| crystal | symmetry | case | theory | result |
|---|---|---|---|---|
| HfO2: the (−111) surface of monoclinic HfO2 with 2 F and 2 H added, and 1 O removed, structure fc70f2 | - | - | r²SCAN | net change in energy since the start -3.25 eV |
| Ag₃Ba₅CuNi(010) | #36 | NM calculation | r²SCAN | specific surface energy 0.3 J m⁻² |
| DyThAsS2 | Pnma | - | r²SCAN | mean atomic volume 24 Å^3/atom |
| TiN/HfO₂/SiO₂ (t_HfO₂ = 1.9 nm, t_SiO₂ = 0.7 nm, O plane with 3 N, contact plane with 4 Mo) | - | - | drift-diffusion with the PBEsol barrier (HSE06 oxide band edges) | gate-source threshold voltage 0.277 V; 2D carrier density in the channel 6.28 10¹²/cm² |